formula & space group & functional & result \\
\hline
NaZr2(PO4)3 & R-3c & DFT-r2SCAN & electron mass m* in the basal (ab) plane 10 m0; electron effective mass along c 7.5 m0 \\
Fr2AmBr4 & I4/mmm & r2SCAN+rVV10 & electron mass m* in the basal (ab) plane 0.32 m0; electron effective mass along c 0.34 m0 \\
PbTiWO6 & P-31c & DFT-r2SCAN & electron mass m* in the basal (ab) plane 1.6 m0; electron effective mass along c 1.3 m0 \\
C2H6O & Pc & r2SCAN+rVV10 & electron effective mass along b 1.8 m0; conduction-band effective mass at 18° from [101] 2.1 m0; conduction-band effective mass at 7° from [10−1] 12 m0 \\